{"formula": "orthorhombic Ag2SiS3", "sg": "Cmc21", "xc": "PBEsol", "hole effective mass mh* harmonically averaged over directions [mₑ]": 0.759, "median of the energy distribution of optical transitions [eV]": 5.107}
{"formula": "cubic PrPd3S4", "sg": "Pm-3n", "xc": "PBEsol+SOC", "mean density of states in a window of roughly ±0.4 eV centred on EF [states/eV per atom]": 0.843, "largest single-site spin moment (m_max) [μ_B]": 1.823, "maximum on-site orbital magnetic moment (absolute value) [μ_B]": 1.254}
{"formula": "TiNb4", "sg": "C2/m", "case": "(001) surface, 8.3 Å film", "xc": "r²SCAN+D3(BJ)-ATM", "work function φ [eV]": 3.56}
{"formula": "Mg4Te3S", "sg": "Amm2", "xc": "PBEsol", "volume per atom [Å3/atom]": 31.5}
{"formula": "Bi2SnO5", "sg": "Cmc21", "xc": "HSE06", "E_form [eV per atom]": -1.29}
{"formula": "monoclinic GaAlSSe2(0 1 0)", "sg": "Cc", "case": "11.5 Å film", "xc": "HSE12s+SOC", "ionisation energy [eV]": 6.62}
{"formula": "cubic SrGd2O4", "sg": "Fd-3m", "case": "neutral Gd vacancy (V_Gd), 28-atom cell", "xc": "HSE06", "calculated maximum gap around the Fermi energy [eV]": 3.747, "calculated ε(lowest unoccupied) − ε(highest occupied) [eV]": 0.269, "net μ_spin per cell [μ_B]": 46, "largest single-site spin moment (m_max) [μ_B]": 6.850}
{"formula": "YbNiGa", "sg": "Pnma", "case": "(001) surface, 3.7 Å film", "xc": "r²SCAN", "remark": "doubtful", "mean density of states in a window of roughly ±0.2 eV centred on EF [states/eV per atom]": 2.358}
{"formula": "orthorhombic Ca2LaRh", "sg": "Cmcm", "xc": "vdW-DF3-opt1", "mean density of states in a window of roughly ±0.2 eV centred on EF [states/eV per atom]": 0.665}
{"formula": "orthorhombic YB(1 0 0)", "sg": "Cmcm", "case": "7.0 Å film", "xc": "r²SCAN", "mean nearest-neighbour (NN) spacing [Å]": 2.103, "vertical distance between the film's topmost and bottommost nuclei [Å]": 5.216, "shortest nearest-neighbor distance [Å]": 1.632}
{"formula": "cubic Cr", "sg": "Pm-3n", "case": "substitutional Mo impurity (Mo_Cr) (14-fold site), 1 in 32", "xc": "N12", "mean density of states in a window of roughly ±0.4 eV centred on EF [states/eV per atom]": 0.928}
{"formula": "SrRuNiO6", "sg": "P312", "case": "(11-20) surface, 5.0 Å film", "xc": "HSE06", "net magnetization [Bohr magnetons per atom]": 0.44}
{"formula": "orthorhombic Sn2PO4Cl", "sg": "Ama2", "case": "O-site As (As_O) (site 3 of 3), 1 in 24", "xc": "WC", "net μ_spin per cell [μ_B]": 1, "largest single-site spin moment (m_max) [μ_B]": 0.559}
{"formula": "Y2PtIn", "case": "(110) slab, about 10 Å thick (on the ordered crystal's own axes), with Ga for the outermost In", "xc": "MVS", "calculated band-gap energy [eV]": 0.00}
{"formula": "tetragonal MoCuAl4", "sg": "P4/mmm", "case": "Mo-site W (W_Mo), 1 in 4", "xc": "r²SCAN", "mean density of states in a window of roughly ±0.4 eV centred on EF [states/eV per atom]": 0.469}
{"formula": "tetragonal UCuSb2", "sg": "P4/nmm", "xc": "LDA", "net magnetization [Bohr magnetons per atom]": 0.57}
{"formula": "monoclinic Sn5Ge9", "sg": "Cm", "case": "neutral Ge-on-Sn antisite defect (Ge_Sn) (site 5 of 5), 42-atom cell", "xc": "PBEsol", "mean density of states in a window of roughly ±0.4 eV centred on EF [states/eV per atom]": 0.084}
{"formula": "tetragonal ScGe2TaO8", "sg": "I-4m2", "case": "O-site S (S_O) (site 1 of 2), 1 in 32", "xc": "DD-PBE0", "calculated maximum gap around the Fermi energy [eV]": 4.942, "calculated ε(lowest unoccupied) − ε(highest occupied) [eV]": 4.942}
{"formula": "ScRh4Ga3", "sg": "R-3m", "case": "(10-10) surface, 3.7 Å film", "xc": "r²SCAN", "remark": "doubtful", "mean density of states in a window of roughly ±0.2 eV centred on EF [states/eV per atom]": 0.665}
{"formula": "rhombohedral NaLa2FeO6", "sg": "R-3", "case": "La-site Zr (Zr_La), 1 in 6", "xc": "r²SCAN", "lattice constant a [Å]": 5.655, "unit-cell parameter c [Å]": 13.21, "volume change per atom [%]": -0.433}
{"formula": "K2PdS2", "sg": "Cmc21", "xc": "r²SCAN+SOC", "remark": "doubtful", "hole effective mass mh* harmonically averaged over directions [mₑ]": 1.539}
{"formula": "cubic Rh3Sn", "sg": "Pm-3m", "xc": "PBEsol", "mean density of states in a window of roughly ±0.4 eV centred on EF [states/eV per atom]": 1.093}
{"formula": "orthorhombic Ca3CrN3(0 0 1)", "sg": "Cmcm", "case": "5.0 Å film", "xc": "r²SCAN+rVV10", "electron affinity χ [eV]": 2.81}
{"formula": "rhombohedral ScVCr2O6", "sg": "R3", "xc": "r²SCAN+rVV10", "largest single-site spin moment (m_max) [μ_B]": 2.517}